First-principles data

Formula & Space group & System & Method & Remark & WF [eV] \\
\hline
trigonal Ti3CN2 & P-3m1, no. 164 & (10-10) surface, d_slab = 10.4 Å & DFT-LDA & - & 4.06 \\
CaFe2P2 & - & thin (101)-oriented layer, approx. thickness 7 Å, Sb instead of the outermost P & r²SCAN & doubtful & 4.72 \\
VO2 & - & thin (100)-oriented layer, thickness t ≈ 9 Å & GGA-PBE & - & 5.75 \\
ordered Hf0.5Ti0.5Se2 & - & chlorine-on-selenium substitution (next to 2 Hf and 1 Ti) in a sheet, 12.5% Cl doping & GGA-PBE & doubtful & 4.93 \\
D03 Fe3Al & - & (1 1 0) surface, d_slab = 8.1 Å & r²SCAN & - & 4.74 \\
L21 Ni2MnSn & - & (1 1 0) surface, d_slab = 4.2 Å & DFT-LDA & - & 4.48 \\
Mg4SiGe & R-3m & (11-20) surface, 6.7 Å film & HSE & doubtful: the step to a band edge, which was taken from another method's bands, may not hold here & 4.20 \\
SrBiTe2F & - & neutral F vacancy in a sheet, 20-atom cell & GGA-PBEsol & doubtful & 4.06 \\